SnP2Se3S3 [R3]; HSE06+D3; calculated smallest direct gap: 1.75 eV; calculated Eg^SOC: 1.57 eV; D_calc: 4.11 g cm⁻³; ΔE vs. competing phases: 10 meV/atom
Mg2Zn3Se5 [I-4m2]; HSE06; calculated smallest direct gap: 2.84 eV
Rb2Ca2O3 [P21/c]; HSE06; calculated smallest direct gap: 3.92 eV; calculated Eg^SOC: 3.85 eV; D_calc: 3.41 g cm⁻³; ΔE vs. competing phases: 45 meV/atom
tungsten disulfide [R3m]; HSE06+D3; calculated smallest direct gap: 2.50 eV; D_calc: 8.21 g cm⁻³; ΔE vs. competing phases: -910 meV/atom; vs observed: smallest direct gap = 2.06 eV (3R, 77 K, A exciton transition energy, exciton binding not added), density = 7.73 g/cm³ (3R)
TaVO4 [I41md]; HSE06; calculated smallest direct gap: 2.85 eV; D_calc: 7.42 g cm⁻³; ΔE vs. competing phases: -39 meV/atom
KInO [C2/m]; HSE06; calculated smallest direct gap: 1.45 eV; calculated Eg^SOC: 0.93 eV
Y2MoTe3O12 [Pnma]; HSE06+D3; calculated smallest direct gap: 4.19 eV; calculated Eg^SOC: 4.19 eV; D_calc: 5.74 g cm⁻³; ΔE vs. competing phases: -26 meV/atom
MgSnP2 [I-42d]; HSE06; calculated smallest direct gap: 2.13 eV; calculated Eg^SOC: 2.11 eV; D_calc: 3.41 g cm⁻³; ΔE vs. competing phases: -3 meV/atom
ordered Ga0.5Al0.5Sb [R3m]; HSE06; calculated smallest direct gap: 1.00 eV; calculated Eg^SOC: 0.77 eV; D_calc: 4.85 g cm⁻³; ΔE vs. competing phases: 3 meV/atom
AuInSe2 [I-42m]; HSE06; calculated smallest direct gap: 2.64 eV; calculated Eg^SOC: 2.25 eV
Cu2CdSiSe4 [I-42m]; HSE06; calculated smallest direct gap: 1.53 eV; calculated Eg^SOC: 1.45 eV
Li2ZrTeO6 [R3]; HSE06; calculated smallest direct gap: 5.27 eV